CoCrO5V in C2/c
functional: r2SCAN+U
net moment: 0.00 μB per atom

IrOsSi2Ta2 in Pmn21
functional: PBE
density: 14.79 g/cm³
energy above competing phases: 1 meV/atom
cohesive energy: 7.54 eV/atom
states at Fermi level: 0.59 per eV per atom